[r2SCAN+rVV10] Au4GeBi5 [#12]: optical absorption per unit volume of a small spherical particle in water between 400 and 700 nm = 12 μm²/μm³, optical absorption per unit volume of a small spherical particle in water between 700 and 1350 nm = 2.6 μm²/μm³
[r²SCAN] CaPt5As2 (calcium platinum arsenide) [#71]: optical absorption per unit volume of a small spherical particle in water between 400 and 700 nm = 17 μm²/μm³, optical absorption per unit volume of a small spherical particle in water between 700 and 1350 nm = 6.0 μm²/μm³
[r²SCAN] Sr3Au8Bi intermetallic [#160]: optical absorption per unit volume of a small spherical particle in water between 400 and 700 nm = 21 μm²/μm³, optical absorption per unit volume of a small spherical particle in water between 700 and 1350 nm = 4.3 μm²/μm³
[r²SCAN] ZnSr2SbO6 [#87]: optical absorption per unit volume of a small spherical particle in water between 400 and 700 nm = 3.6 μm²/μm³, optical absorption per unit volume of a small spherical particle in water between 700 and 1350 nm = 27 μm²/μm³
[r²SCAN] Th7Rh3 intermetallic [#186]: optical absorption per unit volume of a small spherical particle in water between 400 and 700 nm = 15 μm²/μm³, optical absorption per unit volume of a small spherical particle in water between 700 and 1350 nm = 2.8 μm²/μm³
[r2SCAN+rVV10] Ba2VSe5 (barium vanadium selenide) [#8]: optical absorption per unit volume of a small spherical particle in water between 400 and 700 nm = 15 μm²/μm³, optical absorption per unit volume of a small spherical particle in water between 700 and 1350 nm = 4.7 μm²/μm³
[r²SCAN] HfPdAl intermetallic [#190]: optical absorption per unit volume of a small spherical particle in water between 400 and 700 nm = 14 μm²/μm³, optical absorption per unit volume of a small spherical particle in water between 700 and 1350 nm = 3.8 μm²/μm³
[r²SCAN] Nb2BeB (niobium beryllium boride) [#38]: optical absorption per unit volume of a small spherical particle in water between 400 and 700 nm = 13 μm²/μm³, optical absorption per unit volume of a small spherical particle in water between 700 and 1350 nm = 5.6 μm²/μm³
[r²SCAN] SrAgSn [Imm2]: optical absorption per unit volume of a small spherical particle in water between 400 and 700 nm = 14 μm²/μm³, optical absorption per unit volume of a small spherical particle in water between 700 and 1350 nm = 2.8 μm²/μm³
[r²SCAN] Cu3Ge (copper germanide) [#221]: optical absorption per unit volume of a small spherical particle in water between 400 and 700 nm = 27 μm²/μm³, optical absorption per unit volume of a small spherical particle in water between 700 and 1350 nm = 1.6 μm²/μm³
[r²SCAN] TiTaRh2 [P4/mmm]: optical absorption per unit volume of a small spherical particle in water between 400 and 700 nm = 11 μm²/μm³, optical absorption per unit volume of a small spherical particle in water between 700 and 1350 nm = 5.7 μm²/μm³
[r²SCAN] Hf3NbZn12 intermetallic [#123]: optical absorption per unit volume of a small spherical particle in water between 400 and 700 nm = 19 μm²/μm³, optical absorption per unit volume of a small spherical particle in water between 700 and 1350 nm = 6.6 μm²/μm³
[r²SCAN] Mg2PdPt intermetallic [#139]: optical absorption per unit volume of a small spherical particle in water between 400 and 700 nm = 23 μm²/μm³, optical absorption per unit volume of a small spherical particle in water between 700 and 1350 nm = 3.8 μm²/μm³
[r²SCAN] Ta2Si (tantalum silicide) [#62]: optical absorption per unit volume of a small spherical particle in water between 400 and 700 nm = 12 μm²/μm³, optical absorption per unit volume of a small spherical particle in water between 700 and 1350 nm = 4.4 μm²/μm³
[r²SCAN] TaRuRh2 intermetallic [#123]: optical absorption per unit volume of a small spherical particle in water between 400 and 700 nm = 7.1 μm²/μm³, optical absorption per unit volume of a small spherical particle in water between 700 and 1350 nm = 4.2 μm²/μm³
[r2SCAN+rVV10] Sr2CaPd3Bi4 intermetallic [#115]: optical absorption per unit volume of a small spherical particle in water between 400 and 700 nm = 18 μm²/μm³, optical absorption per unit volume of a small spherical particle in water between 700 and 1350 nm = 11 μm²/μm³